Q: What does HISS give for V4Co3Pd3 [Pm] (remark: doubtful: it includes the strain energy of another functional's geometry)?
A: The alloy formation enthalpy from the Cmcm parent compounds V2Co3 and V2Pd3 is -399.9 meV atom⁻¹.